DFT results

Calculations on monoclinic (P21/c) HfO2 with Al on 12.5% of the cation sites and Nb on 12.5% of the cation sites (stress-free, one quasi-random Hf24Al4Nb4O64 cell) with r²SCAN+rVV10 (remark: not checked against measurements) yield a shortest pseudocubic lattice parameter of 5.036 Å, a bpc (apc ≤ bpc ≤ cpc) of 5.065 Å and a longest edge of the pseudocubic cell of 5.276 Å.
With HSE06 on r²SCAN geometries, we obtain for a Zn atom (bonded to 4 O; 3.67 Å from the defect) at interstitial H (charge -1; as H on metal; nearest metals In at 1.8 Å, In at 2.1 Å, Ga at 3.3 Å, Zn at 3.4 Å and In at 3.6 Å) in amorphous In-Ga-Zn-O (In:Ga:Zn = 2:2:1) (remark: such values missed their lab check; a learned potential made the glass; usually not the lowest form at this charge) a ⁶⁷Zn quadrupole coupling constant (C_Q) of 25.8 MHz.
With transition-state theory on CCSD(T)//PBE0-D3(BJ), we obtain for the gas-phase reaction Cd(NEt2)2 → Cd(NHEt)(NEt2) + C2H4 (remark: not checked against measurements; a lower saddle may have been missed) a base-10 logarithm of the high-pressure limiting rate constant (in s⁻¹) at 200 °C of -14.5, a base-10 logarithm of the high-pressure limiting rate constant (in s⁻¹) at 300 °C of -9.6 and a base-10 logarithm of the high-pressure limiting rate constant (in s⁻¹) at 400 °C of -6.1.
Calculations on an O atom (bonded to 1 In and 2 Ga at 1.88 to 2.13 Å) (the higher in coupling of 2 such) in a-In-Ga-O (cation ratio In:Ga = 1:5) (defect-free, quenched sample 2) with HSE06 on r²SCAN geometries (remark: such values missed their lab check; a learned potential made the glass) yield a ¹⁷O NMR quadrupolar coupling parameter C_Q of 6.57 MHz.